La substituting for Ba (site 2 of 2) in Ba3ScNb2O9 in P-3m1 (1 in 6) was studied in DFT (PBEsol), where its energy of substitution equals 0.2 eV.
Within DFT (PBEsol), Ge substituting for As in Sr5As3 in P63/mcm (1 in 12) is found to have an energy of substitution of 1.4 eV.
Mn substituting for Pd (Mn_Pd) (12-fold site) in tetragonal Pd₅AgSe in P4/mmm (1 out of 20) was studied in DFT (PBEsol), where its energy of substitution equals 0.2 eV.
Within r²SCAN+D4, Al substituting for Si in Ba2SiS4 in P21/m (1 in 4) is found to have an energy of substitution of 0.7 eV.
Ga substituting for Sn (Ga_Sn) in monoclinic Cu₂CdSnS₂Se₂ in C2 (1 out of 4) was studied in MACE-MPA-0 (machine-learned potential), where its energy of substitution equals -0.6 eV.
Within r²SCAN+D3(BJ), Cl substituting for S (Cl_S) in orthorhombic ordered CdS₀.₂₅Se₀.₇₅ in Pmm2 (1 out of 4) (remark: doubtful) is found to have an energy of substitution of 0.6 eV.
Within rev-vdW-DF2, Ga substituting for Al (Ga_Al) in rhombohedral La₂PtAl in R3m (1 out of 8) (remark: doubtful: it includes the strain energy of another functional's geometry) is found to have an energy of substitution of -0.2 eV.
Ga substituting for Zr (Ga_Zr) in scheelite zirconium germanate (1 out of 8) was studied in r²SCAN+rVV10, where its energy of substitution equals 9.0 eV.
Within PET-OMat-S (machine-learned potential), Pd substituting for Pt (Pd_Pt) in cubic Pt₃Bi₂Se₂ in I2₁3 (1 out of 12) is found to have an energy of substitution of -0.1 eV.
Cd substituting for Zn (Cd_Zn) (site 5 of 5) in trigonal Mg₃Zn₅S₇Se in P3m1 (1 out of 15) was studied in HSE06 hybrid DFT (remark: doubtful: it includes the strain energy of another functional's geometry), where its energy of substitution equals 0.4 eV.
Within rev-vdW-DF2, S substituting for C (S_C) in monoclinic La₂Ru₂CGe₂ in C2/m (1 out of 4) (remark: doubtful: it includes the strain energy of another functional's geometry) is found to have an energy of substitution of -1.7 eV.
F substituting for O (F_O) (5-fold site) in monoclinic Rb₃FeO₃ in C2/m (1 out of 12) was studied in r2SCAN meta-GGA, where its energy of substitution equals -1.0 eV.
Hg substituting for Al (Hg_Al) (4-fold site) in hexagonal Ba₄CaInAl₅ in P6̄m2 (1 out of 20) was studied in MACE-MPA-0 (machine-learned potential), where its energy of substitution equals 0.0 eV.
Within DFT-LDA, Ta substituting for Sc (Ta_Sc) in hexagonal Sc₂Se in P6₃/mmc (1 out of 16) (remark: doubtful: it includes the strain energy of another functional's geometry) is found to have an energy of substitution of 1.2 eV.
Sn substituting for La in Ba2LaTaO6 in R-3 (1 in 4) was studied in DFT (PBEsol) (remark: doubtful: it includes the strain energy of another functional's geometry), where its energy of substitution equals 5.6 eV.
Within HSE06 hybrid DFT, Na substituting for W (Na_W) in 2H-tungsten ditelluride (1 out of 8) (remark: doubtful: it includes the strain energy of another functional's geometry) is found to have an energy of substitution of 2.4 eV.